Computed values

With DFT (r2SCAN), we obtain for ZrAgAl (#189) (with the lattice vectors of ZrPtAl) (remark: doubtful: it relaxed to a cell whose proportions differ from the given one's by over 8%) an elastic stiffness coefficient c33 of 188.1 GPa, an elastic stiffness coefficient c44 of 97.33 GPa, a Poisson's ratio νH in the Hill approximation of 0.332, a speed of sound (longitudinal, polycrystalline) of 5.720 km/s, a S-wave velocity of the polycrystalline material of 2.870 km/s and a θD^el of 367.5 K. Calculations on Mg3TaAu4 (#123) with DFT (r2SCAN) yield an elastic stiffness coefficient c33 of 136.5 GPa, an elastic stiffness coefficient c44 of 74.25 GPa, a Poisson's ratio νH in the Hill approximation of 0.320, a speed of sound (longitudinal, polycrystalline) of 3.749 km/s, a S-wave velocity of the polycrystalline material of 1.928 km/s and a θD^el of 248.3 K. Calculations on ordered Cs0.5K2.5As (#156) with DFT (r2SCAN) yield an elastic stiffness coefficient c33 of 27.68 GPa, an elastic stiffness coefficient c44 of 4.76 GPa, a Poisson's ratio νH in the Hill approximation of 0.307, a speed of sound (longitudinal, polycrystalline) of 2.965 km/s, a S-wave velocity of the polycrystalline material of 1.563 km/s and a θD^el of 153.2 K. With DFT (PBEsol), we obtain for Ca3AsClBr2 (#123) an elastic stiffness coefficient c33 of 89.56 GPa, an elastic stiffness coefficient c44 of 17.79 GPa, a Poisson's ratio νH in the Hill approximation of 0.233, a speed of sound (longitudinal, polycrystalline) of 4.679 km/s, a S-wave velocity of the polycrystalline material of 2.760 km/s and a θD^el of 299.9 K. Calculations on Na2MgSnS4 (#121) with DFT (r2SCAN) yield an elastic stiffness coefficient c33 of 117.1 GPa, an elastic stiffness coefficient c44 of 7.13 GPa, a Poisson's ratio νH in the Hill approximation of 0.335, a speed of sound (longitudinal, polycrystalline) of 4.006 km/s, a S-wave velocity of the polycrystalline material of 1.996 km/s and a θD^el of 238.6 K. With DFT (PBEsol), we obtain for La4Zn2Al (#166) an elastic stiffness coefficient c33 of 89.18 GPa, an elastic stiffness coefficient c44 of 7.20 GPa, a Poisson's ratio νH in the Hill approximation of 0.400, a speed of sound (longitudinal, polycrystalline) of 2.945 km/s, a S-wave velocity of the polycrystalline material of 1.202 km/s and a θD^el of 134.4 K. With hybrid DFT (HSE06), we obtain for MgCd2HgS4 (#156) an elastic stiffness coefficient c33 of 94.86 GPa, an elastic stiffness coefficient c44 of 16.49 GPa, a Poisson's ratio νH in the Hill approximation of 0.357, a speed of sound (longitudinal, polycrystalline) of 4.193 km/s, a S-wave velocity of the polycrystalline material of 1.977 km/s and a θD^el of 226.7 K. Calculations on Ti2AuNiCu2In2 (#115) with DFT (PBEsol) yield an elastic stiffness coefficient c33 of 168.4 GPa, an elastic stiffness coefficient c44 of 81.98 GPa, a Poisson's ratio νH in the Hill approximation of 0.361, a speed of sound (longitudinal, polycrystalline) of 4.618 km/s, a S-wave velocity of the polycrystalline material of 2.152 km/s and a θD^el of 291.3 K.